DFT results

Crystal & Space group & System & Method & Calculated largest E$_g$ near the Fermi energy [eV] \\
\hline
Cu$_2$PtC$_6$N$_8$H$_6$ & P$\bar{3}$m1 & Zn$_{\mathrm{Cu}}$, 1 in 6 & LDA & 1.839 \\